- ordered Ta₀.₆Nb₀.₄ (space group R3̄m, No. 166): HSE density of states within about 0.2 eV of the Fermi level 0.980 states/eV per atom